* bixbyite In2O3 in Ia-3, interstitial Cu, in the growth that favours it most, with chemical potentials relative to the elements of 0 eV for Cu: r2SCAN with HSE06 band edges (remark: a lower state may be missing; an unsure finite-size correction; not checked against measurements) formation energy with Fermi level at valence band top (charge +3) -1.89 eV
* iPrOH adsorbed on hydroxylated hexagonal La2O3(0001), with 10.0 OH per nm², coverage 0.83 per nm², intact: ωB97M-V//r2SCAN+rVV10 (remark: not checked against measurements; one of several forms of this termination; the surface is metastable, as it has a lower form) adsorption energy (negative if bound) -1.12 eV
* CH₃O adsorbed on the Rh (111) facet: rev-vdW-DF2 shortest bond from adsorbate O to surface Rh 2.13 Å, C-H bond length within the adsorbate 1.10 Å, C-O bond length within the adsorbate 1.44 Å
* one iron atom on free-standing monolayer 1H-WS₂ with one tungsten vacancy: HSE06+rVV10 on r2SCAN+rVV10 geometries (remark: the same calculation in r2SCAN+rVV10 missed its lab check) binding energy (at its deepest site, against the free atom, positive if bound) 8.01 eV, energy relative to an adatom on the pristine sheet (at its deepest site) -7.38 eV
* α-quartz SiO2(0001) with 9.7 geminal silanols per nm², recoil ejection of OH from the surface, kick along the outward normal to the group OH as a whole, which has 1 O-Si bond to the surface and whose O lies 0.01 Å below the highest atom, 1.44 nm² cell at 0 K, one trajectory after a recoil of 8.136 eV: r2SCAN molecular dynamics gain in potential energy (at 5.76 fs) 1.29 eV, gain in potential energy (at 12.32 fs) 3.14 eV, gain in potential energy (at 20.32 fs) 4.69 eV, gain in potential energy (at 29.32 fs) 5.68 eV, gain in potential energy (at 42.82 fs) 6.29 eV, gain in potential energy (at 57.82 fs) 6.68 eV
* the gas-phase dissociative electron attachment e⁻ + MoO2(NH2) → MoO(NH2) + O⁻: B2GP-PLYP-D3(BJ)//ωB97X-D3(BJ) (remark: not checked against measurements) thermochemical threshold energy at 0 K 5.43 eV
* gas-phase DEA channel SbH₂(NCO) + e⁻ → SbH₂⁻ + NCO: r2SCAN-D4//ωB97X-D3(BJ) (remark: not checked against measurements) thermochemical threshold energy at 0 K 1.77 eV
* Al₂Ti in the amorphous state, melt-quenched, atoms at rest: r2SCAN + Kubo-Greenwood on PBEsol geometries (remark: this method missed its lab check on glasses; a learned potential made the glass) residual resistivity 185 μΩ cm
* 4-layer MoSe₂ van der Waals homostructure in AbA-CaC-AcA-CaC registry, sites lettered from the bottom, anions in capitals: rev-vdW-DF2 (remark: not checked against measurements) valence band maximum relative to the vacuum above -5.241 eV, conduction band minimum relative to the vacuum above -4.309 eV
* Zn solutes at the symmetric Σ3 (111)[11̄0] tilt boundary in bcc Mo, substituting for Mo, 5.82 solute atoms per nm²: r2SCAN + Landauer transport (remark: this method missed its lab check on pure metals' clean boundaries; the solute changed the boundary's structure; the functionals differ widely on the added resistance; may not be converged; the boundary changed form in its last relaxation) specific resistance added to the clean boundary's 0.065 fΩ m², specific resistance 0.852 fΩ m², mean electron reflection probability 50.8 %, Landauer conductance per area 0.5962 ×10¹⁵ S/m²
* isolated neutral Be–Cd atom pair, lowest electronic state found, head-on collision, by centre-of-mass energy: scalar-relativistic r2SCAN (remark: not checked against measurements) distance of closest approach (at 1000 eV) 0.3631 Å, distance of closest approach (at 3000 eV) 0.2257 Å
* diamond cubic Si in Fd-3m, Al on Si's site next to a vacancy of Si, charge -1, spin 1, about D3d symmetry, nucleus: Si with 4 Si at 2.36 to 2.39 Å, 4.0 Å from the atom with the most spin, mean of 6 alike: HSE (remark: the ground state is unsure; the isotropic part lacks core polarization) isotropic ²⁹Si hyperfine coupling a -3.38 MHz, axial ²⁹Si hyperfine coupling b (A∥ = a + 2b) -0.90 MHz
* anatase modification of TiO₂, (001) film at +3% biaxial strain, space group P41212, the ideal anatase cell's axes a ≤ b: GGA-PBEsol (remark: not checked against measurements) lattice constant a 3.883 Å, lattice constant b 3.883 Å, lattice constant c 9.171 Å, volume per formula unit 34.57 Å³
* non-crystalline In–Ga–Zn oxide with [In]:[Ga]:[Zn] = 1:3:2, Ga atom (bonded to 4 O at 1.82 to 1.88 Å), defect-free, quenched sample 5: r²SCAN (remark: such values missed their lab check; a learned potential made the glass) quadrupole coupling C_Q of ⁷¹Ga 7.6 MHz, field-gradient asymmetry η 0.78
* m-ZrO₂(001), clean surface, etch step *Zr + *OH + HF(g) → *Zr-F + H2O(g) (HF turning OH into H2O; once the site has reacted with 1 HF), 1.07 nm² cell: r2SCAN+rVV10 (remark: the surface is metastable, as it has a lower form) Bader charge of the reacting O atom at the transition state -1.31 e, Bader charge of the reacting F atom at the transition state -0.74 e, Bader charge of the reacting H atom at the transition state 0.68 e
* amorphous ternary oxide containing gallium and zinc in a mole ratio of 1 to 2, hydroxyl's O at interstitial H (charge +1): HSE06 ΔSCF on r2SCAN geometries (remark: a learned potential made the glass; most sites include a lasting rearrangement of the glass) scatter (1σ) of the core-level O 1s binding-energy shift (over 8 sites) 0.58 eV
* InGaZnO₄ (amorphous), In atom (bonded to 5 O; to 6 O without the defect; 2.50 Å from the defect) at an O vacancy holding two H (charge +2; as one H on metal and a hydroxyl; the missing O was bonded to 1 In, 1 Ga and 1 Zn; nearest metals Zn at 1.9 Å, Ga at 2.0 Å, In at 2.5 Å, Ga at 2.7 Å and Ga at 3.1 Å): LAK on r2SCAN geometries (remark: such values missed their lab check, which had only other elements; a learned potential made the glass) quadrupole coupling C_Q of ¹¹⁵In 246 MHz
* gaseous PCl3: PBE0-D3(BJ) P-Cl distance (centre to ligand) 2.048 Å, intrinsic atomic orbital charge on the central P 0.71 e, Bader charge on the central P 1.65 e
* cubic W in Im3̄m, cubic, Mo substituting for W at the unstable stacking fault for 1/2[11̄1] slip on (110): r²SCAN Bader charge of Mo (on the site nearest the fault plane) 0.14 e, distance from Mo to its nearest atom (on the site nearest the fault plane) 2.742 Å, Bader charge of Mo (far from the fault) 0.17 e, distance from Mo to its nearest atom (far from the fault) 2.742 Å, relaxation volume (far from the fault) -0.2 Å³
* aqueous conversion of [InCl3(H2O)3] (distorted octahedral, singlet) to [InCl3(H2O)] (tetrahedral, singlet), balanced by liquid water: PBE0-D3(BJ)/SMD//B3LYP-D4 with no outer waters (remark: not checked against measurements) standard Gibbs energy change at 25 °C 3.1 kJ/mol
* B-doped wurtzite AlN with B on 25% of cation sites, confined to alternate (0001) planes, stress-free, Al36B12N48 cell, single domain: HSE (remark: not checked against measurements) elastic constant C11 401 GPa, elastic constant C12 137 GPa, elastic constant C13 124 GPa, elastic constant C33 429 GPa, elastic constant C44 132 GPa
* gas-phase reaction MoF → Mo + F: a collision-limit estimate on PBE0-D3(BJ) (remark: not checked against measurements) log10 of an upper bound on the high-pressure rate constant in s⁻¹ (200 °C) -35.2, log10 of an upper bound on the high-pressure rate constant in s⁻¹ (300 °C) -26.5, log10 of an upper bound on the high-pressure rate constant in s⁻¹ (400 °C) -20.3
* reaction CoCp(CO)2* + H* → Co(CO)2* + CpH* on Co(0001): rev-vdW-DF2 (remark: this method puts whole depositions too far uphill) reaction energy (each species adsorbed separately) 0.52 eV
* amorphous AlN, reaction Al-N + HCl → Al-Cl + H-N of one molecule with one Al-N bond, at one 1.9 Å bond picked as typical, with the attacked Al bonded to 4 N, and the leaving N to 4 Al at angles of 112°, 116° and 121° to the bond: PBE0-D3(BJ) on r2SCAN+rVV10 geometries (remark: a learned potential made the glass; the molecule falls apart with no barrier; the attacked bond doesn't fully break) computed gap of the cell at Γ (in the product) 4.01 eV